{"compound": "ceria (cerium dioxide)", "system": "substitutional nickel impurity at the cerium site", "method": "r2SCAN meta-GGA", "remark": "this charge state isn't settled", "distance between Ni and its nearest neighbor O in the +1 charge state [Å]": 1.87, "nickel displacement from the lattice site in the +1 charge state [Å]": 0.92, "distance between Ni and its nearest neighbor O in the -1 charge state [Å]": 1.79, "nickel displacement from the lattice site in the -1 charge state [Å]": 1.10, "distance between Ni and its nearest neighbor O in the -2 charge state [Å]": 1.85, "nickel displacement from the lattice site in the -2 charge state [Å]": 1.21}
{"compound": "baddeleyite (zirconium dioxide)", "system": "substitutional arsenic impurity at the oxygen site, O site with 3 Zr ligands, mean bond length 2.09 Å, net spin moment 0 μB when the charge is +3 and 1 μB when it is +2, metastable geometry at charge +3", "method": "HISS", "remark": "it has rearranged away from the named sites; one charge is never the lowest (negative U); such barriers missed their lab check, and real ones can be far lower", "electron capture barrier E_b (classical, CCD, initial charge state q = +3) [eV]": 0.75, "activation barrier for capture of an electron at charge +3, Marcus model [eV]": 0.14}
{"compound": "PbZrO3", "space_group": "Pbam", "system": "interstitial P", "method": "DD-RSH-CAM", "remark": "this charge state isn't settled", "distance between P and its nearest neighbor O in the +5 charge state [Å]": 1.51, "distance between P and its nearest neighbor O in the +3 charge state [Å]": 1.56, "distance between P and its nearest neighbor O in the +2 charge state [Å]": 1.58, "distance between P and its nearest neighbor O in the +1 charge state [Å]": 1.61, "distance between P and its nearest neighbor Pb in the -3 charge state [Å]": 2.55}
{"compound": "bare α-Al2O3(0001)", "system": "N atom (bonded to 2 C and Ta, and to Al of the surface; one of 2 alike) of intact adsorbed Ta(NtBu)(NEt2)3, coverage 0.73 per nm²", "method": "r2SCAN+rVV10", "remark": "partly dissociated, with a bond stretched by over 18%", "d(N–C) [Å]": 1.48, "d(N–Ta) [Å]": 2.37, "N–Al(surf) bond length [Å]": 1.88, "perpendicular height above the outermost heavy atom of the adsorbate-free substrate [Å]": 2.3}
{"compound": "zinc blende Ge0.5Si0.5", "system": "substitutional tungsten impurity at the germanium site, ordered supercell, q = 0, 2 unpaired spins", "method": "HSE06 (partly with r2SCAN force constants) + T-matrix", "remark": "not checked against measurements; leaves out scattering by the defect's spin or reorientation; from a small supercell, whose images affect the defect strongly; the real, disordered material conducts heat much less well", "minimum resonant phonon-scattering frequency, sharp or broad, from the phase shifts δ(ω) [THz]": 2.2}
{"compound": "monoclinic HfO2", "space_group": "P21/c", "system": "Bi on Hf's site, charge 0, spin 1/2, about C1 symmetry, nucleus: Bi with 7 O at 2.12 to 2.41 Å, part of the defect and with the most spin", "method": "DD-PBE0 on HSE06 geometries", "remark": "this charge is never the stable one", "∫(ρ↑ − ρ↓) dV over the atom's Voronoi cell [electrons]": 0.236}
{"compound": "Bi_Mo in a-Mo2C", "system": "averaged over the different sites", "method": "r2SCAN meta-GGA", "remark": "a learned potential made the glass", "electrons lost by Bi according to Bader charge analysis [e]": -0.14, "V_Bader(Bi) [Å3]": 20.3, "magnetic moment per Bi atom [μB]": 0, "nearest-neighbour distance from Bi [Å]": 2.72}
{"compound": "CH3OH(ads) → CH3O(ads) + H(ads) on Ru(0001) at a CH2CHCH2 precoverage of 2.9 nm⁻²", "system": "lateral cell area: 1.02 nm²", "method": "rev-vdW-DF2", "remark": "not checked against measurements", "ΔE_rxn (species adsorbed separately) [eV]": -0.75}
{"compound": "the reaction SiClI* → SiI* + Cl* on Sc/Si-terminated ScSi(010) (axes c < a < b)", "method": "RPBE//rev-vdW-DF2", "remark": "the saddle is mainly another motion than the bond's breaking", "energy barrier for the surface reaction from the adsorbed initial state [eV]": 0.04}
{"compound": "O_i in the interfacial region of Si4O5N2 on Si(001)", "system": "1.4 Å into the Si from interface 1, bonded to 2 Si at charge 0", "method": "TASK", "remark": "one site in one model; shallow levels aren't counted; the defect moves or rebonds away from this site", "stable charge state throughout the Si band gap [e]": 0.00}
{"compound": "reaction Si3H8* → SiH3SiH2* + SiH3* on Si-terminated PtSi(011) (axes b < a < c) precovered with 5.1 F per nm²", "system": "lateral cell area: 1.58 nm²", "method": "rev-vdW-DF2", "remark": "not checked against measurements; it may split as it lands", "ΔE_rxn (species adsorbed separately) [eV]": -0.36}
{"compound": "ferroelectric o-phase (Pca21) Hf0.5Zr0.5O2 (001) layer between two grounded N-terminated TiN (111) contacts", "system": "abrupt-interface monodomain model, ordered alloy 8 cation planes thick, TiN (rock salt) epitaxially strained to the film, P vs. cubic fluorite, added O coverage of 1/2 per outermost cation at the upper interface, P toward the lower interface", "method": "HSE06 band edges on the r2SCAN+rVV10 line-up", "remark": "this method missed its lab check; an electrode reconstructed", "electron injection barrier at the electrode from which the polarization points away [eV]": 3.63, "n-type SBH (polarization into the interface) [eV]": 4.84, "depth of the valence-band maximum below the electrode Fermi level (P away from the interface) [eV]": 2.18, "hole Schottky barrier height with polarization pointing toward the interface [eV]": 0.97}
{"compound": "hydroxylated wurtzite ZnO(0001), with 5.6 bridging OH per nm²", "system": "surface O atom (bonded to H and 2 Zn; accepting an H bond from O; 0.2 Å above the adsorbate-free surface's top heavy atom) beside the adsorbed product of the step O-H* + InEt3 → O-InEt2* + C2H6, coverage 0.92 per nm²", "method": "r2SCAN ΔSCF on r2SCAN+rVV10 geometries", "remark": "its lab check passed, but had no case like this; the slab has an unscreened polarization field; the slab's own field lowers the top's lines by roughly 0.2 eV against the substrate's; the product may have lower forms", "binding energy E_b of the oxygen 1s level with respect to the vacuum level of the surface without adsorbates (calibrated to one measured line) [eV]": 534.46, "ΔE_B(O 1s) relative to the substrate line [eV]": 1.18, "O 1s XPS shift due to initial-state effects, measured from the substrate's own peak [eV]": 0.18}
{"compound": "Ge(111), with one H on each top Ge atom", "system": "ordered monolayer of the alkyne C14H26 (Ge-H* + R-C≡CH → Ge-CH=CHR*, R = dodecyl), 4.81 molecules per nm², 2 per cell", "method": "optB88-vdW on rev-vdW-DF2 geometries", "remark": "this kind of calculation missed its lab check; such changes were mostly too negative", "work function shift ΔΦ on coating (vacuum-level step, excluding band bending) [eV]": -1.10}
{"compound": "bare RuAl(110) surface", "system": "ordered monolayer of the sulfonic acid C10H5F17O3S (R-SO3H → RSO3* + ½ H2, R = 1H,1H,2H,2H-perfluorodecyl), 2.66 molecules/nm², 1 per cell", "method": "BEEF-vdW on rev-vdW-DF2 geometries", "remark": "this kind of calculation missed its lab check; r2SCAN+rVV10's magnetism here may be an artefact; such changes were mostly too negative", "ΔΦ [eV]": -0.25}
{"compound": "gas-phase reaction TiFI3 + HF → TiF2I2 + HI", "method": "ωB97M-V//ωB97X-D3(BJ)", "quantum tunnelling correction factor at 100 °C from the Eckart model for the highest transition state": 1.5, "quantum tunnelling correction factor at 200 °C from the Eckart model for the highest transition state": 1.3, "quantum tunnelling correction factor at 300 °C from the Eckart model for the highest transition state": 1.2, "quantum tunnelling correction factor at 400 °C from the Eckart model for the highest transition state": 1.1}
{"compound": "the reaction CH3CH(CH3)NCHCHNC(CH3)CH3* → CH3C(CH3)NCHCH* + CH3CH(CH3)N* on Al-terminated Ni2Al3(10-11)", "method": "r2SCAN+rVV10//rev-vdW-DF2", "remark": "the same calculation in rev-vdW-DF2 missed its lab check", "energy barrier for the surface reaction from the adsorbed initial state [eV]": 1.23}
{"compound": "rs-BaO (16-f.u. supercell, 1 Ba replaced with Mg)", "system": "no external stress", "method": "r2SCAN+rVV10", "remark": "not checked against measurements", "E − E(0.937 rock-salt BaO + 0.063 rock-salt MgO) [meV per formula unit]": 107.3}
{"compound": "a shorted capacitor of polar (Pca21) Hf0.5Zr0.5O2 (001) between RuAl(110) electrodes", "system": "8 cation planes thick, ordered alloy, CsCl-type RuAl strained to fit the film, abrupt single-domain model, polarization counted from cubic fluorite, with 1/2 O removed and 1/2 F added for each outermost cation at its top interface, at the bottom electrode", "method": "spin-polarized r2SCAN+rVV10 on geometries relaxed without spin", "remark": "the same calculation in r2SCAN+rVV10 missed its lab check; includes any change in the interface's bonding", "ferroelectric modulation of the electron barrier height (polarisation away from minus towards the electrode) [eV]": 0.00}
{"compound": "Al(CH3)2Cl* → Al(CH3)Cl* + CH3* step on a mixed Al/Rh-terminated RhAl(110) slab carrying 5.9 co-adsorbed Cl per nm²", "system": "lateral cell area: 1.01 nm²", "method": "rev-vdW-DF2", "remark": "this method missed its lab check on clean surfaces' barriers; the barrier may be too high, as the path starts above the reactants' lowest state; the layer rearranges into a higher form than its reference, and a lower one may exist", "transition-state level on the energy profile, with the gas-phase reactant as zero [eV]": -0.64, "change in apparent activation energy relative to the clean surface, both measured from the gas phase [eV]": 0.98}
{"compound": "a regular Si atom (as a self-trapping site) near the interface of amorphous SiO2 on amorphous InGaZnO4 (model 2)", "system": "5.5 Å into the amorphous SiO2 from interface 1, at a site bonded to 4 O", "method": "TASK", "remark": "one site in one model; shallow levels aren't counted", "equilibrium charge state over the entire bandgap of amorphous InGaZnO4 [e]": 0.00}
{"compound": "an O vacancy near the interface of HfSiO4 on Si(001)", "system": "0.8 Å into the amorphous HfSiO4 from interface 1, the upper (001) face of Si against HfSiO4, at a site bonded to 2 Si, Fermi level at the VBM of Si, against O2 molecules", "method": "HSE06 hybrid DFT", "remark": "one site in one model; a nearby site is lower; a lower state of another sort isn't counted; a lower structure may be missing; not checked against measurements", "defect formation energy E_f for q = +2 [eV]": 5.77}
{"compound": "SiCl4* → SiCl3* + Cl* on the Si-terminated Mo3Si(110) surface with 3.7 PF3/nm² preadsorbed", "system": "lateral cell area: 1.35 nm²", "method": "rev-vdW-DF2", "remark": "a lower path may have been missed; DFT didn't follow the whole path", "Si–Cl distance in the transition state, breaking bond [Å]": 2.24, "modulus of the imaginary harmonic frequency of the transition structure on a rigid slab [1/cm]": 119, "net charge on the adsorbate at the saddle point (Bader partitioning) [e]": -0.20, "zero-point vibrational energy correction to the forward reaction barrier [eV]": -0.02}
{"compound": "ZrSiO4 (zirconium silicate)", "space_group": "I4_1/amd", "system": "complex of hydrogen in an interstitial position and a vacant silicon site, -3 charge state, slightly distorted from Cs to C1 symmetry", "method": "HSE06 at r2SCAN's lattice", "d(H–O) at the defect [Å]": 0.975, "H···A distance (A = nearest acceptor faced by the defect H, here O) [Å]": 2.082}